Crystal  System  Functional  C-Ge distance at the transition state (a bond that the reaction forms, shorter of two) [Å]  C-Ge distance at the transition state (a bond that the reaction forms, longer of two) [Å]  Lower bound on the transition state's imaginary frequency [cm-1]
Si(001)-(2×1):H surface, apart from the reacting sites  reaction C2H4(g) → C2H4* (addition to dangling bonds; one C atom bonds to each site) at the two atoms of one dimer (bare Ge and bare Ge), 2.36 nm² supercell  r²SCAN+rVV10  2.18  2.87  169